Simulation summary

Crystal  Case  Method  Remark  Result
a-In–Ga–Zn–O with cation ratio In:Ga:Zn = 10:1:1  In atom (bonded to 7 O; to 6 O without the defect; 3.21 Å from the defect) at interstitial H (charge -1; as a hydroxyl; nearest metals In at 2.4 Å, In at 2.5 Å, In at 2.5 Å, In at 2.6 Å and In at 3.1 Å)  LAK on r²SCAN geometries  such values missed their lab check, which had only other elements; a learned potential made the glass; it may ionize in a larger cell; metals trap two of the electrons, and in HSE06 such forms are almost never as stable as charge +1; includes a lasting rearrangement of the glass  quadrupole coupling C_Q of ¹¹⁵In 247 MHz
a-In–Ga–Zn–O with cation ratio In:Ga:Zn = 4:2:3  In atom (bonded to 5 O and 1 H; to 6 O without the defect; 1.90 Å from the defect) at an O vacancy holding one H (charge +1; as H on metal; the missing O was bonded to 3 In and 1 Zn; nearest metals In at 2.1 Å, In at 2.3 Å, Zn at 2.4 Å, In at 2.7 Å and Zn at 3.1 Å)  LAK on r²SCAN geometries  such values missed their lab check, which had only other elements; a learned potential made the glass  quadrupole coupling C_Q of ¹¹⁵In -113 MHz
amorphous In-Ga-Zn oxide (In:Ga:Zn = 2:1:1)  In atom (neighbours O at 2.06, 2.09, 2.12 and 2.30 Å; H at 1.85 Å; nearest metal Ga at 3.11 Å; 1.85 Å from the defect) at an O vacancy holding two H (charge 0; as two H on metals; the missing O was bonded to 4 In; nearest metals In at 1.9 Å, In at 2.4 Å, In at 2.6 Å, In at 3.5 Å and In at 3.6 Å)  HSE06 on r²SCAN geometries  such values missed their lab check, which had only other elements; a learned potential made the glass; includes a lasting rearrangement of the glass  quadrupole coupling C_Q of ¹¹⁵In -121 MHz; field-gradient asymmetry η 0.89
a-In–Ga–Zn–O with cation ratio In:Ga:Zn = 4:1:1  In atom (bonded to 6 O; 3.26 Å from the defect) at interstitial H (charge -1; as a hydroxyl; nearest metals Zn at 2.2 Å, In at 2.4 Å, In at 2.6 Å, Ga at 2.7 Å and Zn at 3.2 Å)  DFT-r2SCAN  such values missed their lab check, which had only other elements; a learned potential made the glass; the structure isn't a minimum in HSE06; metals trap two of the electrons, and in HSE06 such forms are almost never as stable as charge +1; includes a lasting rearrangement of the glass  quadrupole coupling C_Q of ¹¹⁵In 98 MHz; field-gradient asymmetry η 0.20
amorphous In-Ga-Zn oxide (In:Ga:Zn = 3:1:2)  In atom (bonded to 5 O; to 6 O without the defect; 3.49 Å from the defect) at an O vacancy holding two H (charge 0; as two H on metals; the missing O was bonded to 1 In, 1 Ga and 2 Zn; nearest metals Zn at 1.9 Å, Ga at 1.9 Å, Zn at 2.2 Å, In at 2.8 Å and Ga at 3.4 Å)  DFT-r2SCAN  such values missed their lab check, which had only other elements; a learned potential made the glass  quadrupole coupling C_Q of ¹¹⁵In 320 MHz; field-gradient asymmetry η 0.20
amorphous InGaZnO4 (cooled at 3 K/ps)  In atom (bonded to 6 O at 2.14 to 2.27 Å), defect-free, quenched sample 5  LAK on r²SCAN geometries  such values missed their lab check, which had only other elements; a learned potential made the glass  quadrupole coupling C_Q of ¹¹⁵In 170 MHz
amorphous In-Ga-Zn oxide (In:Ga:Zn = 2:3:1)  In atom (bonded to 6 O at 2.06 to 2.31 Å), defect-free, quenched sample 2  LAK on r²SCAN geometries  such values missed their lab check, which had only other elements; a learned potential made the glass; the sign means little, as η is near 1  quadrupole coupling C_Q of ¹¹⁵In 200 MHz
a-InZnO (In:Zn = 1:3)  In atom (bonded to 5 O at 2.10 to 2.20 Å), defect-free quenched configuration #1  DFT-r2SCAN  such values missed their lab check, which had only other elements; a learned potential made the glass; the sign means little, as η is near 1  quadrupole coupling C_Q of ¹¹⁵In 218 MHz; field-gradient asymmetry η 0.92
amorphous In-Ga oxide (In:Ga = 1:1)  In atom (bonded to 6 O at 2.09 to 2.32 Å), defect-free, quenched sample 1  LAK on r²SCAN geometries  such values missed their lab check, which had only other elements; a learned potential made the glass  quadrupole coupling C_Q of ¹¹⁵In 249 MHz
amorphous In-Ga-Zn oxide (In:Ga:Zn = 1:1:2)  In atom (with a share of the trapped electrons; neighbours O at 2.13, 2.17 and 2.24 Å; nearest metal Zn at 2.61 Å; 1.51 Å from the defect) at an O vacancy (charge 0; the missing O was bonded to 1 In, 1 Ga and 2 Zn; nearest metals In at 1.5 Å, Zn at 2.2 Å, Zn at 2.3 Å, Ga at 2.7 Å and Zn at 3.5 Å)  LAK on r²SCAN geometries  such values missed their lab check, which had only other elements; a learned potential made the glass  quadrupole coupling C_Q of ¹¹⁵In -406 MHz; field-gradient asymmetry η 0.57
In₂O₃ (amorphous)  In atom (bonded to 6 O; 2.62 Å from the defect) at an O vacancy holding two H (charge +2; as one H on metal and a hydroxyl; the missing O was bonded to 4 In; nearest metals In at 2.0 Å, In at 2.3 Å, In at 2.4 Å, In at 3.0 Å and In at 3.7 Å)  DFT-r2SCAN  such values missed their lab check, which had only other elements; a learned potential made the glass  quadrupole coupling C_Q of ¹¹⁵In -187 MHz; field-gradient asymmetry η 0.51
a-In–Ga–Zn–O with cation ratio In:Ga:Zn = 5:1:6  In atom (bonded to 5 O at 2.07 to 2.20 Å), defect-free quenched configuration #2  HSE06 on r²SCAN geometries  such values missed their lab check, which had only other elements; a learned potential made the glass  quadrupole coupling C_Q of ¹¹⁵In 221 MHz
amorphous In-Ga-Zn oxide (In:Ga:Zn = 3:1:1)  In atom (bonded to 5 O at 2.05 to 2.47 Å), defect-free, quenched sample 1  HSE06 on r²SCAN geometries  such values missed their lab check, which had only other elements; a learned potential made the glass; the sign means little, as η is near 1  quadrupole coupling C_Q of ¹¹⁵In 215 MHz
a-In–Ga–Zn–O with cation ratio In:Ga:Zn = 3:2:1  In atom (bonded to 5 O; 2.87 Å from the defect) at interstitial H (charge +1; as a hydroxyl; nearest metals Ga at 2.4 Å, In at 2.6 Å, In at 2.9 Å, In at 2.9 Å and In at 3.1 Å)  LAK on r²SCAN geometries  such values missed their lab check, which had only other elements; a learned potential made the glass; includes a lasting rearrangement of the glass  quadrupole coupling C_Q of ¹¹⁵In -285 MHz
amorphous In-Zn oxide (In:Zn = 2:1)  In atom (bonded to 6 O; 3.39 Å from the defect) at interstitial H (charge -1; as H on metal; nearest metals Zn at 1.7 Å, In at 1.8 Å, Zn at 3.0 Å, In at 3.2 Å and In at 3.3 Å)  DFT-r2SCAN  such values missed their lab check, which had only other elements; a learned potential made the glass; usually not the lowest form at this charge  quadrupole coupling C_Q of ¹¹⁵In 276 MHz; field-gradient asymmetry η 0.56
a-In–Ga–Zn–O with cation ratio In:Ga:Zn = 2:1:3  In atom (bonded to 6 O; 2.88 Å from the defect) at interstitial H (charge -1; as a hydroxyl; nearest metals Zn at 2.5 Å, Zn at 2.6 Å, In at 2.7 Å, In at 2.9 Å and Zn at 2.9 Å)  DFT-r2SCAN  such values missed their lab check, which had only other elements; a learned potential made the glass; it may ionize in a larger cell; metals trap two of the electrons, and in HSE06 such forms are almost never as stable as charge +1  quadrupole coupling C_Q of ¹¹⁵In 118 MHz; field-gradient asymmetry η 0.49
a-In–Ga–Zn–O with cation ratio In:Ga:Zn = 1:4:1  In atom (bonded to 5 O at 2.08 to 2.22 Å), defect-free quenched configuration #2  DFT-r2SCAN  such values missed their lab check, which had only other elements; a learned potential made the glass  quadrupole coupling C_Q of ¹¹⁵In -202 MHz; field-gradient asymmetry η 0.79
a-InGaO (In:Ga = 2:1)  In atom (bonded to 5 O at 1.99 to 2.23 Å), defect-free quenched configuration #1  DFT-r2SCAN  such values missed their lab check, which had only other elements; a learned potential made the glass; the sign means little, as η is near 1  quadrupole coupling C_Q of ¹¹⁵In 210 MHz; field-gradient asymmetry η 0.98
a-In–Ga–Zn–O with cation ratio In:Ga:Zn = 2:2:1  In atom (bonded to 5 O; 3.65 Å from the defect) at interstitial H (charge -1; as H on metal; nearest metals Zn at 1.6 Å, In at 2.3 Å, In at 2.6 Å, Ga at 3.4 Å and In at 3.6 Å)  LAK on r²SCAN geometries  such values missed their lab check, which had only other elements; a learned potential made the glass; usually not the lowest form at this charge  quadrupole coupling C_Q of ¹¹⁵In -155 MHz
a-In–Ga–Zn–O with cation ratio In:Ga:Zn = 2:1:2  In atom (bonded to 6 O at 2.10 to 2.60 Å), defect-free quenched configuration #2  DFT-r2SCAN  such values missed their lab check, which had only other elements; a learned potential made the glass; the sign means little, as η is near 1  quadrupole coupling C_Q of ¹¹⁵In 188 MHz; field-gradient asymmetry η 0.96
a-In–Ga–Zn–O with cation ratio In:Ga:Zn = 1:2:1  In atom (bonded to 5 O; 3.83 Å from the defect) at an O vacancy holding one H (charge +1; as H on metal; the missing O was bonded to 1 In and 2 Ga; nearest metals Ga at 1.8 Å, In at 1.9 Å, Ga at 2.2 Å, Ga at 3.6 Å and Ga at 3.7 Å)  LAK on r²SCAN geometries  such values missed their lab check, which had only other elements; a learned potential made the glass; includes a lasting rearrangement of the glass  quadrupole coupling C_Q of ¹¹⁵In -177 MHz
a-InGaO (In:Ga = 3:1)  In atom (bonded to 6 O at 2.07 to 2.59 Å), defect-free quenched configuration #1  r²SCAN with semicore states  such values missed their lab check, which had only other elements; a learned potential made the glass  quadrupole coupling C_Q of ¹¹⁵In 319 MHz
a-InZnO (In:Zn = 5:1)  In atom (bonded to 6 O; 3.28 Å from the defect) at interstitial H (charge -1; as H on metal; nearest metals In at 1.8 Å, In at 2.6 Å, In at 2.7 Å, In at 3.0 Å and In at 3.1 Å)  HSE06 on r²SCAN geometries  such values missed their lab check, which had only other elements; a learned potential made the glass; usually not the lowest form at this charge  quadrupole coupling C_Q of ¹¹⁵In 356 MHz